Simulation summary

According to PBEsol+D3, a neutral Li-on-In antisite in LiInO2 in P4/nmm (under +1.5% of biaxial strain in the (001) plane (on the ordered crystal's own axes), 32-atom cell) has a total magnetization of the cell of 2 Bohr magnetons and a maximum local spin moment of 0.717 Bohr magnetons.
According to TPSS, Sb replacing Se (Sb$_\text{Se}$) in trigonal Mg$_2$HgS$_2$Se in P3m1, No. 156 (1/4 substitution) (remark: doubtful: the moment doesn't fit the electron count, so bands are partly filled on this k-mesh) has a total magnetization of the cell of 0.556 Bohr magnetons and a maximum local spin moment of 0.106 Bohr magnetons.
According to GGA-PBEsol, a neutral Sn vacancy in SnSiO4 in Cmmm (under +1% of biaxial strain in the (001) plane ({001} on the underlying tetragonal axes), 24-atom cell) (remark: doubtful: the moment doesn't fit the electron count, so bands are partly filled on this k-mesh) has a total magnetization of the cell of 1.504 Bohr magnetons and a maximum local spin moment of 0.142 Bohr magnetons.
According to GGA-PBEsol, a neutral O vacancy (V$_\text{O}$) (site 7 of 8) in monoclinic ordered Zr$_{0.25}$Ti$_{0.75}$O$_2$ in Cm, No. 8 (cell size N$_{atoms}$ = 36) (remark: doubtful) has a total magnetization of the cell of 0.248 Bohr magnetons and a maximum local spin moment of 0.054 Bohr magnetons.
At the GGA-PBE level, a neutral O vacancy (next to 1 V) in HfVO4 in Pmn21 (24-atom cell) (remark: doubtful: a label or description may not fit the structure that was computed) shows a total magnetization of the cell of 6 Bohr magnetons and a maximum local spin moment of 1.692 Bohr magnetons.
According to GGA-PBE, a neutral P vacancy (V$_\text{P}$) (next to 3 Al and 1 Ga) in trigonal ordered Al$_{0.5}$Ga$_{0.5}$P in P3m1, No. 156 (cell size N$_{atoms}$ = 32) (remark: doubtful: the moment doesn't fit the electron count, so bands are partly filled on this k-mesh) has a total magnetization of the cell of 0.668 Bohr magnetons and a maximum local spin moment of 0.054 Bohr magnetons.
According to PBE+D3, a neutral Al-on-S antisite (next to 3 Al and 1 Li) in LiAlS2 in P3m1 (36-atom cell) has a total magnetization of the cell of 1 Bohr magnetons and a maximum local spin moment of 0.364 Bohr magnetons.
According to GGA-PBE, Nb substituting for Ti in ZrTiO4 in Pmn21 (1 in 4) (remark: doubtful) has a total magnetization of the cell of 0.185 Bohr magnetons and a maximum local spin moment of 0.055 Bohr magnetons.
According to GGA-PBE, Si replacing Al (Si$_\text{Al}$) in sapphire (Al$_2$O$_3$) (1/16 substitution) has a total magnetization of the cell of 1 Bohr magnetons and a maximum local spin moment of 0.329 Bohr magnetons.
At the DFT-LDA level, a neutral Al-on-As antisite (site 1 of 4) in Al8As7Sb in C2 (32-atom cell) shows a total magnetization of the cell of 0.001 Bohr magnetons and a maximum local spin moment of 0.000 Bohr magnetons.
At the HSEsol level, Bi replacing Te (Bi$_\text{Te}$) (next to 3 Cd and 1 Mg) in trigonal ordered Mg$_{0.5}$Cd$_{0.5}$Te in P3m1, No. 156 (1/18 substitution) (remark: doubtful) shows a total magnetization of the cell of 1 Bohr magnetons.
According to revPBE, a neutral N vacancy (V$_\text{N}$) (next to 3 In and 3 Sc) in trigonal ScInAlN$_3$ in P3m1, No. 156 (cell size N$_{atoms}$ = 24) has a total magnetization of the cell of 0.999 Bohr magnetons and a maximum local spin moment of 0.095 Bohr magnetons.
According to PW91, a neutral Ge vacancy (V$_\text{Ge}$) (site 10 of 15) in trigonal ordered Ge$_{0.9375}$Si$_{0.0625}$ in P3m1, No. 156 (cell size N$_{atoms}$ = 48) (remark: doubtful) has a total magnetization of the cell of 0.383 Bohr magnetons and a maximum local spin moment of 0.061 Bohr magnetons.
According to r²SCAN, C replacing N (C$_\text{N}$) (site 1 of 2) in β-Si$_3$N$_4$ (1/16 substitution) (remark: doubtful) has a total magnetization of the cell of 1 Bohr magnetons.
At the HSE06+D3(BJ) level, I replacing S (I$_\text{S}$) in a sheet of GaS (1/18 substitution) (remark: doubtful) shows a total magnetization of the cell of 1 Bohr magnetons.
According to GGA-PBE, Al replacing Zn (Al$_\text{Zn}$) in a sheet of MgMnZn$_2$Cl$_8$ (1/6 substitution) has a total magnetization of the cell of 14 Bohr magnetons and a maximum local spin moment of 4.194 Bohr magnetons.
According to GGA-PBEsol, Br replacing S (Br$_\text{S}$) (next to 1 Pt and 2 Sn) in a sheet of SnPt$_2$S$_6$ (1/18 substitution) has a total magnetization of the cell of 1 Bohr magnetons and a maximum local spin moment of 0.359 Bohr magnetons.
At the GGA-PBEsol level, a neutral Ge vacancy (V$_\text{Ge}$) in orthorhombic ordered Sn$_{0.5}$Ge$_{0.5}$O$_2$ in Cmmm, No. 65 (cell size N$_{atoms}$ = 24) (remark: doubtful) shows a total magnetization of the cell of 3.988 Bohr magnetons.
At the DFT-LDA level, a neutral Te-on-Bi antisite in a sheet of SrBiTe2F (20-atom cell) (remark: doubtful) shows a total magnetization of the cell of 0.070 Bohr magnetons and a maximum local spin moment of 0.016 Bohr magnetons.
At the GGA-PBEsol level, C replacing N (C$_\text{N}$) (next to 2 In and 4 Sc) in tetragonal ordered Sc$_{0.75}$In$_{0.25}$N in I4/mmm, No. 139 (C doping level: 6.25%) (remark: doubtful) shows a total magnetization of the cell of 0.320 Bohr magnetons and a maximum local spin moment of 0.061 Bohr magnetons.
At the revPBE level, Nb replacing W (Nb$_\text{W}$) in monoclinic ordered W$_{0.5}$Mo$_{0.5}$O$_3$ in Pc, No. 7 (1/4 substitution) (remark: doubtful: the moment doesn't fit the electron count, so bands are partly filled on this k-mesh) shows a total magnetization of the cell of 0.552 Bohr magnetons and a maximum local spin moment of 0.056 Bohr magnetons.
According to GGA-PBEsol, Cd replacing Ga (Cd$_\text{Ga}$) in trigonal GaAl$_2$N$_3$ in P3m1, No. 156 (1/4 substitution) (remark: doubtful) has a total magnetization of the cell of 0.997 Bohr magnetons.
At the r2SCAN+rVV10 level, Tl replacing Hg (Tl$_\text{Hg}$) in cinnabar (HgS) (1/12 substitution) (remark: doubtful) shows a total magnetization of the cell of 0.334 Bohr magnetons and a maximum local spin moment of 0.060 Bohr magnetons.
According to GGA-PBE, In replacing Si (In$_\text{Si}$) (site 3 of 3) in trigonal HfSiC$_2$ in P3m1, No. 156 (1/9 substitution) (remark: doubtful: the moment doesn't fit the electron count, so bands are partly filled on this k-mesh) has a total magnetization of the cell of 0.596 Bohr magnetons and a maximum local spin moment of 0.035 Bohr magnetons.